First-principles data

Calculations on Y₂FePt₃Si₄ in C222 with r2SCAN yield a length of lattice vector a of 5.747 Å, a lattice constant b of 5.751 Å and a unit-cell edge length c of 9.994 Å.